According to DFT-LDA, orthorhombic TiAuInGa in #47 (remark: doubtful: it includes the strain energy of another functional's geometry) has an alloy formation enthalpy from the P4/mmm parent compounds TiAuIn2 and TiAuGa2 of 26.13 meV atom⁻¹.